{"compound": "tetragonal LiFeTe2 (lithium iron telluride)", "space_group": "I-42d", "method": "r2SCAN meta-GGA", "crystal density [g/cc]": 4.48, "decomposition energy ΔE_d (compound minus competing phases) [meV atom⁻¹]": 58, "E_coh [eV atom⁻¹]": 3.15}
{"compound": "orthorhombic LiZnVO4 (lithium zinc vanadium oxide)", "space_group": "I212121", "method": "r2SCAN meta-GGA", "crystal density [g/cc]": 3.75, "decomposition energy ΔE_d (compound minus competing phases) [meV atom⁻¹]": 17, "E_coh [eV atom⁻¹]": 5.03, "lab value": "LiZnVO4 (spinel, Fd-3m): density 4.34 g/cm³ (high-pressure spinel form, X-ray density)"}
{"compound": "tetragonal MnCrI5 (manganese chromium iodide)", "space_group": "I-4", "method": "r²SCAN+U", "crystal density [g/cc]": 4.91, "decomposition energy ΔE_d (compound minus competing phases) [meV atom⁻¹]": 151, "DOS at E_F [per eV per atom]": 0.43}
{"compound": "orthorhombic USi (uranium silicide)", "space_group": "Cmcm", "method": "r2SCAN meta-GGA", "crystal density [g/cc]": 11.02, "E_coh [eV atom⁻¹]": 5.30, "DOS at E_F [per eV per atom]": 0.67, "lab value": "USi (phase not stated): density 10.4 g/cm³ (theoretical density)"}
{"compound": "orthorhombic Fe3Al2B2 (iron aluminum boride)", "space_group": "Cmmm", "method": "r2SCAN meta-GGA", "crystal density [g/cc]": 5.77, "decomposition energy ΔE_d (compound minus competing phases) [meV atom⁻¹]": 24, "E_coh [eV atom⁻¹]": 5.06, "DOS at E_F [per eV per atom]": 0.34}
{"compound": "hexagonal CaY2Al3Si3 (calcium yttrium aluminum silicide)", "space_group": "P-62m", "method": "r2SCAN meta-GGA", "crystal density [g/cc]": 3.42, "decomposition energy ΔE_d (compound minus competing phases) [meV atom⁻¹]": 16, "E_coh [eV atom⁻¹]": 4.48, "DOS at E_F [per eV per atom]": 0.26}
{"compound": "monoclinic SrGe2S5", "space_group": "C2", "method": "r2SCAN meta-GGA", "crystal density [g/cc]": 3.32, "E_coh [eV atom⁻¹]": 3.92}
{"compound": "rhombohedral Ti3Cd2C2 (titanium cadmium carbide)", "space_group": "R-3m", "method": "r2SCAN meta-GGA", "crystal density [g/cc]": 6.48, "decomposition energy ΔE_d (compound minus competing phases) [meV atom⁻¹]": -51, "E_coh [eV atom⁻¹]": 5.19, "DOS at E_F [per eV per atom]": 0.32}
{"compound": "tetragonal V-Fe-Al compound VFe2Al5", "space_group": "I4/mmm", "method": "r2SCAN meta-GGA", "crystal density [g/cc]": 4.54, "decomposition energy ΔE_d (compound minus competing phases) [meV atom⁻¹]": 47, "E_coh [eV atom⁻¹]": 4.24, "DOS at E_F [per eV per atom]": 0.37}
{"compound": "cubic YbVO4 (ytterbium vanadium oxide)", "space_group": "F-43m", "method": "DFT-LDA", "crystal density [g/cc]": 2.93, "DOS at E_F [per eV per atom]": 1.64}
{"compound": "tetragonal SrS·2H2O", "space_group": "P4mm", "method": "r2SCAN meta-GGA", "crystal density [g/cc]": 2.84, "decomposition energy ΔE_d (compound minus competing phases) [meV atom⁻¹]": 22, "E_coh [eV atom⁻¹]": 3.85}
{"compound": "LiCo(SO4)F", "space_group": "P-1", "method": "r2SCAN meta-GGA", "crystal density [g/cc]": 3.41, "decomposition energy ΔE_d (compound minus competing phases) [meV atom⁻¹]": 9, "E_coh [eV atom⁻¹]": 4.53}
{"compound": "cubic Ti7AlH2 (titanium aluminum hydride)", "space_group": "Fm-3m", "method": "r2SCAN meta-GGA", "crystal density [g/cc]": 4.38, "E_coh [eV atom⁻¹]": 4.33, "DOS at E_F [per eV per atom]": 1.09}
{"compound": "tetragonal Rb2TlGaTe4 (rubidium thallium gallium telluride)", "space_group": "I-42m", "method": "r2SCAN meta-GGA", "crystal density [g/cc]": 5.42, "decomposition energy ΔE_d (compound minus competing phases) [meV atom⁻¹]": 16, "E_coh [eV atom⁻¹]": 2.70}
{"compound": "orthorhombic SrMnGe (strontium manganese germanide)", "space_group": "Amm2", "method": "r2SCAN meta-GGA", "crystal density [g/cc]": 4.85, "decomposition energy ΔE_d (compound minus competing phases) [meV atom⁻¹]": 79, "E_coh [eV atom⁻¹]": 3.46, "DOS at E_F [per eV per atom]": 0.38}
{"compound": "tetragonal Na2MoF6 (sodium molybdenum fluoride)", "space_group": "P42/mnm", "method": "r²SCAN+U", "crystal density [g/cc]": 3.35, "decomposition energy ΔE_d (compound minus competing phases) [meV atom⁻¹]": -9}